First-principles data

Within rMS-RPBEl, rhombohedral Ni6In5Sn (space group R32) is found to have a calculated VBM–CBM gap of 0.00 eV.
tetragonal SrPdAl3 (space group I4mm) was studied in r²SCAN+rVV10, where its calculated VBM–CBM gap equals 0.00 eV.
Within hybrid DFT (HSE06), rhombohedral Ga4AlP2As3 (space group R3m) (under biaxial strain of -3% in the (0001) plane) is found to have a calculated VBM–CBM gap of 1.60 eV.
TaRhPb (space group F-43m) (on the lattice of TaRhSn) was studied in hybrid DFT (HSE06), where its calculated VBM–CBM gap equals 1.59 eV.